Calculated properties

According to r2SCAN-D4//ωB97X-D3(BJ), the reactant complex of the gas-phase reaction MoO2Br2 + Si(CH3)(OSiH3)3 → MoO(OSi(OSiH3)3)(CH3)Br2 (singlet; second reactant: a molecular model of a methyl; surface modeled: a low-k organosilicate) (remark: not checked against measurements) has a H − H(separated reactants) at 298 K of -25.2 kJ/mol.
At the PBE0-D3(BJ)//ωB97X-D3(BJ) level, the gas-phase adduct of NbCl5 with CH3OH preceding protonolysis to Nb(CH3O)Cl4 and HCl (singlet) (remark: not checked against measurements) shows a H − H(separated reactants) at 298 K of -73.0 kJ/mol.
At the r2SCAN-D4//ωB97X-D3(BJ) level, the gas-phase adduct of MoOCl4 with H2O2 preceding protonolysis to MoO(OOH)Cl3 and HCl (singlet) (remark: not checked against measurements) shows a H − H(separated reactants) at 298 K of -53.5 kJ/mol.
At the ωB97M-V//ωB97X-D3(BJ) level, an intermediate of the gas-phase insertion Co(tmeda)Cl2 + SiH2 → Co(SiH2Cl)(tmeda)Cl (quartet, with both the old and the new bonds, off the path; tmeda: tetramethylethylenediamine) (remark: not checked against measurements) shows a H − H(separated reactants) at 298 K of -100.2 kJ/mol.
At the ωB97M-V//ωB97X-D3(BJ) level, an intermediate of the gas-phase ligand exchange HfF4 + SiH2Cl2 → HfHF3 + SiHCl2F (singlet, with both the old and the new bonds) (remark: not checked against measurements) shows a H − H(separated reactants) at 298 K of 61.4 kJ/mol.
According to PBE0-D3(BJ)//ωB97X-D3(BJ), the gas-phase adduct of Al(CH3)2Cl with CH3OH preceding protonolysis to Al(CH3O)(CH3)Cl and CH4 (singlet) (remark: not checked against measurements) has a H − H(separated reactants) at 298 K of -92.3 kJ/mol.
At the ωB97M-V//ωB97X-D3(BJ) level, the prereaction complex for gas-phase formation of RuH(CH2CHCHCH2)(NH2)(CO)2 from Ru(CH2CHCHCH2)(CO)2 and NH3 by oxidative addition (OA) (singlet) (remark: not checked against measurements) shows a H − H(separated reactants) at 298 K of -100.7 kJ/mol.
At the PW6B95-D3(BJ)//ωB97X-D3(BJ) level, the prereaction complex for gas-phase formation of Co(SiH2Cl)Cl(CO)3 from Co(CO)3 and SiH2Cl2 by oxidative addition (OA) (doublet) (remark: not checked against measurements) shows a H − H(separated reactants) at 298 K of -48.6 kJ/mol.
At the ωB97M-V//ωB97X-D3(BJ) level, the pre-reactive complex in the gas-phase reaction of TiBr4 with HN(CH3)2 forming Ti(N(CH3)2)Br3 and HBr (singlet) (remark: not checked against measurements) shows a H − H(separated reactants) at 298 K of -77.4 kJ/mol.
According to PBE0-D3(BJ)//ωB97X-D3(BJ), the reactant complex of the gas-phase reaction Hf(CH3)2Cp2 + Si(OH)(OSiH3)3 → Hf(OSi(OSiH3)3)(CH3)Cp2 + CH4 (singlet; second reactant: a molecular model of a lone silanol; surface modeled: silica) (remark: not checked against measurements) has a H − H(separated reactants) at 298 K of -32.4 kJ/mol.
At the ωB97M-V//ωB97X-D3(BJ) level, the reactant complex of the gas-phase abstraction Ir(acac)(CO)2 + H → Ir(CH3C(O)CHC(CH2)O)(CO)2 + H2 (doublet; acac: acetylacetonate) (remark: not checked against measurements) shows a H − H(separated reactants) at 298 K of -118.6 kJ/mol.
At the PW6B95-D3(BJ)//ωB97X-D3(BJ) level, the reactant complex of the gas-phase abstraction Ru(dmbd)(CO)3 + Cl → Ru(CH3C(CH2)C(CH2)CH2)(CO)3 + HCl (doublet; dmbd: 2,3-dimethylbutadiene) (remark: not checked against measurements) shows a H − H(separated reactants) at 298 K of -137.1 kJ/mol.
At the ωB97M-V//ωB97X-D3(BJ) level, an intermediate formed when TiI4 undergoes gas-phase ligand exchange with AlH(CH3)2 to yield TiHI3 and Al(CH3)2I (singlet, with both the old and the new bonds) (remark: not checked against measurements) shows a H − H(separated reactants) at 298 K of -84.4 kJ/mol.
According to PW6B95-D3(BJ)//ωB97X-D3(BJ), the reactant complex of the gas-phase protolysis Ir(acac)3 + HCl → Ir(acac)2Cl + Hacac (singlet; Hacac: acetylacetone (enol), acac: acetylacetonate) (remark: not checked against measurements) has a H − H(separated reactants) at 298 K of -32.0 kJ/mol.
According to r2SCAN-D4//ωB97X-D3(BJ), the reactant complex of the gas-phase reaction Si(CH3)3(NHSi(CH3)3) + Si(O)(OSiH3)3 → Si(CH2)(CH3)2(NHSi(CH3)3) + Si(OH)(OSiH3)3 (doublet; second reactant: a molecular model of a non-bridging oxygen, which is an Si-O radical; surface modeled: silica) (remark: not checked against measurements) has a H − H(separated reactants) at 298 K of -80.4 kJ/mol.
At the PW6B95-D3(BJ)//ωB97X-D3(BJ) level, the reactant complex of the gas-phase ligand exchange Ru(C2H5)Cp(CO)2 + AlH3 → RuH(C2H5)(CO)2 + AlH2Cp (singlet) (remark: not checked against measurements) shows a H − H(separated reactants) at 298 K of -51.9 kJ/mol.
At the r2SCAN-D4//ωB97X-D3(BJ) level, the reactant complex of the gas-phase ligand exchange AlH(CH3)2 + AlH(CH3)2 → AlH2(CH3) + Al(CH3)3 (singlet) (remark: not checked against measurements) shows a H − H(separated reactants) at 298 K of -154.0 kJ/mol.
At the r2SCAN-D4//ωB97X-D3(BJ) level, the product complex (PC) for the ligand exchange RuF5(g) + AlCl3(g) → RuClF4(g) + AlCl2F(g) (quartet) (remark: not checked against measurements; spin-contaminated) shows a H − H(separated reactants) at 298 K of -267.5 kJ/mol.
At the r2SCAN-D4//ωB97X-D3(BJ) level, the NbI5···SiCl2 reactant complex on the gas-phase insertion pathway to Nb(SiCl2I)I4 (singlet) (remark: not checked against measurements) shows a H − H(separated reactants) at 298 K of -47.2 kJ/mol.
According to PW6B95-D3(BJ)//ωB97X-D3(BJ), the pre-abstraction complex for Al(CH3)2Cl + SiH3 → Al(CH3)2 + SiH3Cl (gas phase) (doublet) (remark: not checked against measurements) has a H − H(separated reactants) at 298 K of -36.3 kJ/mol.
According to r2SCAN-D4//ωB97X-D3(BJ) (ωB97X-V for some structures), the reactant complex of the gas-phase ligand exchange MoO2(acac)2 + AlH3 → MoH(O)2(acac) + AlH2(acac) (singlet; acac: acetylacetonate) (remark: not checked against measurements) has a H − H(separated reactants) at 298 K of -128.4 kJ/mol.
At the PW6B95-D3(BJ)//ωB97X-D3(BJ) level, the product complex of the gas-phase abstraction NiCl2 + SiH3 → NiCl + SiH3Cl (doublet) (remark: not checked against measurements) shows a H − H(separated reactants) at 298 K of -214.4 kJ/mol.
At the ωB97M-V//ωB97X-D3(BJ) level, the pre-reaction complex of the gas-phase ligand exchange IrCl(CO)3 + Al(CH3)3 → Ir(CH3)(CO)3 + Al(CH3)2Cl (singlet) (remark: not checked against measurements) shows a H − H(separated reactants) at 298 K of -56.2 kJ/mol.
At the PW6B95-D3(BJ)//ωB97X-D3(BJ) level, the entrance complex for the Zn(CH3CH)(C2H5) + H2 abstraction channel of the gas-phase H + Zn(C2H5)2 reaction (doublet) (remark: not checked against measurements) shows a H − H(separated reactants) at 298 K of -72.8 kJ/mol.